* ThRu3Si2 [P6/mmm], wavelength: 633, thickness: 10: PBE, from the optical spectrum plasma energy of the free electrons 4.73 eV
* Y8B9F8 [Amm2]: r2SCAN+rVV10, from the optical spectrum plasma energy of the free electrons 3.76 eV
* NaCl-type scandium monoantimonide: r2SCAN, from the optical spectrum plasma energy of the free electrons 2.64 eV
* ZrSi2 [Cmcm], wavelength: 633, thickness: 10: PBEsol, from the optical spectrum plasma energy of the free electrons 3.59 eV
* Sr2NbO4 [I4/mmm]: r2SCAN+rVV10, from the optical spectrum plasma energy of the free electrons 3.00 eV
* Ac2SnTe4Se3 [Cmcm]: r2SCAN+rVV10, from the optical spectrum plasma energy of the free electrons 5.44 eV
* Nb2CSb2 [R-3m]: r2SCAN, from the optical spectrum plasma energy of the free electrons 4.97 eV
* Ti2PNCl2 [P-3m1]: r2SCAN, from the optical spectrum plasma energy of the free electrons 3.17 eV
* Ta2WTe6 [P3m1]: r2SCAN, from the optical spectrum plasma energy of the free electrons 2.11 eV
* BaZnGeF [P4/nmm]: r2SCAN+rVV10, from the optical spectrum plasma energy of the free electrons 3.70 eV
* ZrIrSn [P-62m], wavelength: 633, thickness: 10: r2SCAN+rVV10, from the optical spectrum plasma energy of the free electrons 2.84 eV
* TlTe2 [P-3m1], wavelength: 532, thickness: 10: PBEsol, from the optical spectrum plasma energy of the free electrons 7.68 eV